Formula; Symmetry; Method; ΔEf [eV per atom]
orthorhombic Zr5GaBi2 intermetallic; Cmcm, no. 63; r²SCAN+rVV10; -0.54